First-principles data

## a-InGaZnO (In:Ga:Zn = 2:1:1), O atom (bonded to 3 In and 1 Ga; 3.88 Å from the defect) at interstitial H (charge +1; as a hydroxyl; nearest metals In at 2.5 Å, In at 2.5 Å, Ga at 2.5 Å, Ga at 2.5 Å and In at 2.9 Å)
HSE06 on r²SCAN geometries results
remark: such values missed their lab check; a learned potential made the glass
¹⁷O quadrupolar coupling constant C_Q: 1.50 MHz

## protolytic elimination of HBr from Ti(NH2)Br3 + NH3 to form Ti(NH2)2Br2 in the gas phase
PBE0-D3(BJ)//ωB97X-D3(BJ) results
remark: the same calculation in ωB97M-V missed its lab check on transition metals' reaction enthalpies
molar reaction enthalpy ΔrH at T = 298 K: 68.8 kJ mol⁻¹

## boron-doped amorphous silica (4 B per 15 Si, Si30B8O72 supercell), reaction Si-O + NH3 → Si-NH2 + H-O of one molecule with one Si-O bond, at one 1.62 Å bond picked for a low transition state, with the attacked Si bonded to 4 O, and the leaving O to 1 B and 1 Si at an angle of 126° to the bond
r²SCAN+rVV10 results
remark: the glass is a bond-switching model
ZPVE contribution to the reactant-complex energy (w.r.t. the infinitely separated molecule and glass): 0.08 eV

## h-BN (P63/mmc), Al on B's site next to N on B's site, at the measured lattice, charge +1, spin 1/2, about C1 symmetry, nucleus: N with 3 B at 1.42 to 1.45 Å, 2.89 Å from the atom with the most spin
DD-PBE0 on HSE06 geometries results
isotropic part of the nitrogen-14 hyperfine tensor: 1.21 MHz
axial part b of the ¹⁴N hyperfine interaction (A∥ = a_iso + 2b): 1.61 MHz
CQ(¹⁴N): -0.21 MHz
N↑ − N↓ in the atom's Voronoi cell: 0.029 electrons

## gaseous PtHMe(cod), name: (1,5-cyclooctadiene)hydrido(methyl)platinum
ωB97M-V//ωB97X-D3(BJ) results
ΔE_relax (cation, neutral geometry → cation geometry): -0.20 eV

## a shorted capacitor of tetragonal (P4mm) PbZr0.5Ti0.5O3 (001) between Ir(001) electrodes, 16 cation planes thick, ending in (Zr,Ti)O2 below and PbO above, ordered alloy, fcc Ir strained to fit the film, abrupt single-domain model, at the top electrode
PBEsol on r²SCAN+rVV10 geometries results
remark: the same calculation in r2SCAN+rVV10 missed its lab check; a band edge is near the Fermi level in r2SCAN+rVV10, so carriers may spill into the film; includes any change in the interface's bonding
change in electron Schottky barrier height on polarization reversal (P away from minus toward the electrode): 0.07 eV

## gaseous Ge(MeCp)2, name: bis(methylcyclopentadienyl)germanium
ωB97M-V//ωB97X-D3(BJ) results
ΔE for cation relaxation from the neutral equilibrium structure to a rearranged structure: -0.79 eV

## amorphous gallium zinc oxide with an atomic Ga:Zn ratio of 5:1, O atom (bonded to 3 Ga; 2.43 Å from the defect) at an O vacancy holding one H (charge +1; as H on metal; the missing O was bonded to 3 Ga; nearest metals Ga at 1.8 Å, Ga at 1.8 Å, Ga at 2.0 Å, Zn at 2.9 Å and Ga at 3.0 Å)
HSE06 on r²SCAN geometries results
remark: such values missed their lab check; a learned potential made the glass
¹⁷O quadrupolar coupling constant C_Q: 4.79 MHz

## amorphous HfO2 surface with F at an areal density of 6.7 atoms/nm², Br atom (bonded to H, and to Hf of the surface; donating an H bond to F) of intact adsorbed HBr, coverage 0.84 per nm²
PBEsol ΔSCF on r²SCAN+rVV10 geometries results
remark: not checked against measurements; one small patch, and a learned potential made the glass; the surface is metastable, as it has a lower form; at best metastable, as a reacted form is lower; a bond of the surface opens
Br 3d5/2 binding energy minus that of Br bonded to H in gaseous HBr: -1.62 eV

## SiH3(NiPr2) on the wurtzite ZnO (10-10) surface, bare, coverage 0.75 per nm², intact
RPBE-D3//r²SCAN+rVV10 results
remark: not checked against measurements; at best metastable, as a reacted form is lower in r2SCAN+rVV10
adsorption energy (negative if bound): -1.47 eV

## amorphous indium zinc oxide with an atomic In:Zn ratio of 1:3, O atom (bonded to 2 In and 2 Zn; 2.52 Å from the defect) at an O vacancy (charge +2; the missing O was bonded to 1 In and 4 Zn; nearest metals Zn at 2.0 Å, Zn at 2.1 Å, Zn at 2.3 Å, In at 2.4 Å and Zn at 3.0 Å)
HSE06 on r²SCAN geometries results
remark: such values missed their lab check; a learned potential made the glass; includes a lasting rearrangement of the glass
¹⁷O quadrupolar coupling constant C_Q: 2.80 MHz

## (111)-oriented TiN with one NH on every N site of the next growth layer, In atom (in C2H6In; bonded to 2 C, and to 2 N of the surface) of the adsorbed product of the step N-H* + InMe3 → N-InMe2* + CH4, coverage 1.08 per nm²
r²SCAN ΔSCF on r²SCAN+rVV10 geometries results
remark: its lab check passed, but had no case like this; an idealized termination; its calibration, in a metal, may not carry over; the product may have lower forms; the hole is probably overscreened in this small cell
binding energy of the In 3d5/2 photoemission line (zero at the Fermi level, calibrated using one measured line): 444.75 eV

## the first transition state in the aqueous cleavage of the Sn-O bond of Sn(OH)3-OSn(OH)3 (a cluster model of SnO2) by HF2⁻, 2 further explicit waters, etchant at 1 mol/L, a path on which the metal first binds the new group; at this point: Sn-F forms and H transfer
B3LYP-D4/C-PCM results
internuclear distance of the scissile Sn–O bond to the leaving group: 2.134 angstrom
imaginary frequency (absolute value): 44 1/cm
bond-forming Sn–F distance: 3.168 angstrom
entering group–reaction centre–leaving group angle: 85 °

## the gas-phase oxidative addition CuCp + SiH4 → CuH(SiH3)Cp
ωB97M-V//ωB97X-D3(BJ) results
Eckart tunnelling correction κ (triplet path, highest transition state, 100 °C): 1.1
Eckart tunnelling correction κ (triplet path, highest transition state, 200 °C): 1
Eckart tunnelling correction κ (triplet path, highest transition state, 300 °C): 1
Eckart tunnelling correction κ (triplet path, highest transition state, 400 °C): 1

## bare GaN(10-10) surface, surface Ga atom (bonded to 3 N, and to 2 F of the adsorbate; level with the adsorbate-free surface's top heavy atom) beside intact adsorbed MoF6, coverage 1.01 per nm²
PBEsol ΔSCF on r²SCAN+rVV10 geometries results
remark: its lab check passed, but had no case like this
Ga 2p3/2 CLS relative to the substrate component: 1.10 eV

## bixbyite yttrium(III) oxide, Ge replacing Y complexed with an O interstitial, charge 0, spin 1/2, on the Y site with 6 O at a mean 2.28 Å, about C1 symmetry, nucleus: O with 4 Y at 2.24 to 2.38 Å and 1 O at 2.56 Å, 2.56 Å from the atom with the most spin
DFT-HSE06 results
remark: this charge is never the stable one
Np↑ − Np↓ in the atom's PAW sphere: 0.037 electrons